Simulation summary

When a neutral H interstitial in trigonal C1 N1 Nb2 in P3m1 (32 atoms/cell) is calculated with DFT-PBEsol, the density of states within about 0.4 eV of the Fermi level is 0.367 states/eV per atom. We ran PBEsol+SOC on tetragonal Fe1 In1 Sc2 in P4/mmm and found that its calculated band gap is 0.00 eV. When the (100) surface of KNa2P in Pmmn (9.8 Å film) is calculated with HSE12, the electron affinity is 2.53 eV. When a (10$\bar{1}$1)-oriented surface of trigonal Mg1 N2 Zn2 in P$\bar{3}$m1 (film thickness 12.8 Å) is calculated with DFT (r2SCAN), the ionization energy is 3.86 eV. When a (10$\bar{1}$0)-oriented surface of trigonal Al4 Mg1 Y1 in P$\bar{3}$m1 (film thickness 14.3 Å) is calculated with r²SCAN+rVV10+SOC, the work function is 3.52 eV. When orthorhombic Pb1 S1 Se2 Sn2 in Fmmm is calculated with DFT (r2SCAN), the calculated band gap is 0.00 eV. When the (110) surface of SnSeTe in Pnma (7.8 Å film) is calculated with PBEsol+D3, the work function is 4.59 eV. When hexagonal Cu1 Nb1 Pt1 in P$\bar{6}$m2 is calculated with DFT-PBEsol, the energy of formation is -0.41 eV/atom. When trigonal Al5 La3 Ni1 in P31m is calculated with DFT-PBEsol, the density of states within about 0.4 eV of the Fermi level is 0.682 states/eV per atom. We ran HSEsol on a Sb substitutional on Se (site 1 of 4) in monoclinic S4 Se4 Ta1 W3 in Cm (doped with 25% antimony) and found that its density of states within about 0.4 eV of the Fermi level is 0.154 states/eV per atom. We ran hybrid DFT (HSE06) on a (100)-oriented surface of tetragonal C1 Hf4 N1 in I4$_{1}$md (film thickness 11.3 Å) and found that its density of states within about 0.2 eV of the Fermi level is 0.436 states/eV per atom. When an In substitutional on Ge in tetragonal As2 Ge1 Zn1 in P$\bar{4}$m2 (1 in every 8 substituted) is calculated with hybrid DFT (HSE06) (remark: doubtful), the density of states within about 0.4 eV of the Fermi level is 0.186 states/eV per atom. When a P substitutional on Se (site 5 of 5) in trigonal ordered Ga$_{0.625}$Al$_{0.375}$Te$_{0.375}$Se$_{0.625}$ in P3m1 (1 in every 15 substituted) is calculated with rVV10, the substitution energy is 1.20 eV. We ran hybrid DFT (HSE06) on YPt2In in P21/m and found that its calculated band gap is 0.00 eV. We ran hybrid DFT (HSE06) on the (11-20) surface of Ni2AuInSb in P3m1 (8.5 Å film) and found that its density of states within about 0.2 eV of the Fermi level is 0.362 states/eV per atom. We ran HISS on monoclinic Ag1 Cl6 Cr1 Tl2 in C2/m and found that its calculated band gap is 3.26 eV.